CH3CH2CH3 on the mixed nickel/silicon-terminated NiSi (111) surface by rev-vdW-DF2 => C-C bond length within the adsorbate 1.53 Å